Compound & Case & Functional & Remark & Result \\
\hline
unsupported 6-cation-layer ZrO$_{2}$ (111) slab cleaved from the monoclinic P21/c phase & clean film with 2 Gd on the Zr sublattice and 1 O vacancy per cell (A = 49 Å²), Gd in the second-outermost cation layer & r2SCAN on r2SCAN+rVV10 geometries & not checked against measurements & solution energy (taking up bixbyite Gd2O3 and giving off monoclinic ZrO2) 0.053 eV per Gd; change on doping in the vacuum-level step (face near the dopants minus far face) -0.73 eV \\
a free-standing (111) film of 6 cation layers cut from monoclinic (P21/c) HfO2 & bare, doped with 2 Gd for Hf and 1 O vacancy per 49 Å² cell, dopants in the middle layers & LDA on r2SCAN+rVV10 geometries & not checked against measurements & solution energy (taking up bixbyite Gd2O3 and giving off monoclinic HfO2) 0.697 eV per Gd; magnitude of the change on doping in the vacuum-level step 0.23 eV \\